Q: What does r2SCAN meta-GGA give for CoGe [Pnma]?
A: The density of states N(E) averaged over approximately E_F ± 0.2 eV is 0.762 states/eV per atom.